Ba<sub>5</sub>Al<sub>5</sub>Bi (P-6m2); r2SCAN; resistivity–mean free path product along the worst axis: 181 ×10⁻¹⁶ Ω m²
Sr<sub>2</sub>Ti<sub>2</sub>As<sub>2</sub>OF<sub>2</sub> (I4/mmm); r2SCAN; magnitude of e²qQ/h at the Ti site: 37.8 MHz; highest Ti NQR frequency: 8.09 MHz; EFG tensor eigenvalue V<sub>zz</sub> for As: -4.83 ×10²¹ V/m²; EFG asymmetry (As): 0.00; magnitude of e²qQ/h at the As site: 36.3 MHz; highest As NQR frequency: 18.2 MHz
ZnMn<sub>2</sub>O<sub>4</sub> (Cm); r2SCAN+U; elastic stiffness constant C<sub>44</sub>: 58.7 GPa; elastic stiffness constant C<sub>55</sub>: 48.4 GPa; elastic stiffness constant C<sub>66</sub>: 64.7 GPa; elastic stiffness constant C<sub>15</sub>: -16.0 GPa; elastic stiffness constant C<sub>25</sub>: 22.2 GPa; elastic stiffness constant C<sub>35</sub>: 6.1 GPa
CaMg<sub>3</sub>Ag<sub>2</sub> (P6/mmm); r2SCAN; hyperbolic bandwidth: 0.00 eV; absorptive part ε<sub>2</sub> of the interband dielectric function averaged from 800 to 2500 nm: 34